alpha-quartz SiO2 in P3221, Al on Si's site next to interstitial H, in its lowest form at each charge; HSEsol (remark: not checked against measurements); lowest principal value of the elastic dipole (positive if it expands the crystal) (charge 0): 0.6 eV; middle principal value of the elastic dipole (positive if it expands the crystal) (charge 0): 1.9 eV; highest principal value of the elastic dipole (positive if it expands the crystal) (charge 0): 4.1 eV
diamond-cubic germanium in Fd-3m, (Bi_Ge + F_i) complex, in its lowest form at each charge; DD-r2SCAN; lowest principal value of the elastic dipole (positive if it expands the crystal) (charge 0): 11.0 eV; middle principal value of the elastic dipole (positive if it expands the crystal) (charge 0): 11.0 eV; highest principal value of the elastic dipole (positive if it expands the crystal) (charge 0): 12.2 eV
alpha-alumina, (Ca_Al + Ca_Al) complex, in its lowest form at each charge; HSE06 hybrid DFT (remark: the pair may not be bound; not checked against measurements); lowest principal value of the elastic dipole (positive if it expands the crystal) (charge -2, Fermi level at the valence band top): 19.1 eV; middle principal value of the elastic dipole (positive if it expands the crystal) (charge -2, Fermi level at the valence band top): 51.3 eV; highest principal value of the elastic dipole (positive if it expands the crystal) (charge -2, Fermi level at the valence band top): 54.4 eV
orthorhombic Si2N2O (disilicon dinitride oxide) in Cmc21, (B_Si + O_N) complex, in its lowest form at each charge; HSE06 hybrid DFT (remark: the pair may not be bound; not checked against measurements); lowest principal value of the elastic dipole (positive if it expands the crystal) (charge -2, Fermi level at the valence band top): -13.5 eV; middle principal value of the elastic dipole (positive if it expands the crystal) (charge -2, Fermi level at the valence band top): 4.1 eV; highest principal value of the elastic dipole (positive if it expands the crystal) (charge -2, Fermi level at the valence band top): 13.1 eV
4H-silicon carbide in P63mc, (Mg_Si + O_i) complex, in its lowest form at each charge; DD-r2SCAN (remark: not checked against measurements); lowest principal value of the elastic dipole (positive if it expands the crystal) (charge 0): 13.9 eV; middle principal value of the elastic dipole (positive if it expands the crystal) (charge 0): 18.8 eV; highest principal value of the elastic dipole (positive if it expands the crystal) (charge 0): 36.7 eV
diamond cubic silicon, (Pt_Si + Li_i) complex, in its lowest form at each charge; HSE06 hybrid DFT (remark: the spin is unsure); lowest principal value of the elastic dipole (positive if it expands the crystal) (charge 0): -3.9 eV; middle principal value of the elastic dipole (positive if it expands the crystal) (charge 0): 1.8 eV; highest principal value of the elastic dipole (positive if it expands the crystal) (charge 0): 9.7 eV
hexagonal La2O3 in P-3m1, Y on La's site next to interstitial O, in its lowest form at each charge; HSE06 hybrid DFT (remark: not checked against measurements); lowest principal value of the elastic dipole (positive if it expands the crystal) (charge -2, Fermi level at the valence band top): 10.9 eV; middle principal value of the elastic dipole (positive if it expands the crystal) (charge -2, Fermi level at the valence band top): 13.0 eV; highest principal value of the elastic dipole (positive if it expands the crystal) (charge -2, Fermi level at the valence band top): 17.2 eV
cubic gallium arsenide, (S_As + Sn_Ga) complex, in its lowest form at each charge; HSE06 hybrid DFT (remark: the pair may not be bound); lowest principal value of the elastic dipole (positive if it expands the crystal) (charge +2, Fermi level at the valence band top): 5.1 eV; middle principal value of the elastic dipole (positive if it expands the crystal) (charge +2, Fermi level at the valence band top): 5.4 eV; highest principal value of the elastic dipole (positive if it expands the crystal) (charge +2, Fermi level at the valence band top): 5.4 eV